Simulation summary

crystal & space group & functional & result \\
\hline
hexagonal Eu₂FeSb₂ & P6₃mc, #186 & PBE+U & ΔEf -0.52 eV per atom \\
tetragonal Be₅S₄Se & I4̄m2, #119 & GGA-PBEsol & mean atomic volume 14.7 Å³/atom \\